We ran r2SCAN+rVV10 on AlSeCl in #29 and found that its theoretical minimum direct band gap is 4.58 eV.